Compound  Symmetry  Case  Theory  Remark  Energy relative to the ferromagnetically initialized state [meV per Co atom]
Co3Sn4  C2/m  ISPIN = 1  vdW-DF-C09  doubtful: it includes the strain energy of another functional's geometry  5.23
LaCoPtSi2  P4/nmm  ISPIN = 1  OFR2  doubtful: it includes the strain energy of another functional's geometry  45.99
Co2B  I4/mcm  AFM, alternating (001) planes  DFT (LDA)  doubtful: it includes the strain energy of another functional's geometry  30.37
RbCoBiCl6  P312  ISPIN = 1  DFT (PBEsol)  -  566.8
BaCoC2O6  R-3m  no spin  AM05  doubtful: it includes the strain energy of another functional's geometry  695.1
Au5Co  Cmmm  ISPIN = 1  N12  doubtful: it includes the strain energy of another functional's geometry  237.0
CoPt7  Fm-3m  ISPIN = 1  DFT (PBEsol)  doubtful  507.8
Co5Si  Cmmm  no spin  DFT (r2SCAN)  doubtful: it includes the strain energy of another functional's geometry  233.3
CoAgAu5  R3m  AFM, alternating (0001) planes  DFT (PBEsol)  doubtful  42.77
Hf2CoIn  P4/mmm  ISPIN = 1  DFT (r2SCAN)  doubtful: it includes the strain energy of another functional's geometry  265.5
Co8InSiAl6  Fmmm  no spin  mBEEF  doubtful: it includes the strain energy of another functional's geometry  39.50
Nb2CoAl4  Cm  ISPIN = 1  DFT (LDA)  doubtful: it includes the strain energy of another functional's geometry  -74.79
La2CoPtO6  P21/c  no spin  DFT (PBEsol)  -  244.9
Pd4Co5  I4/mmm  ISPIN = 1  r²SCAN+SOC  doubtful: it includes the strain energy of another functional's geometry  764.5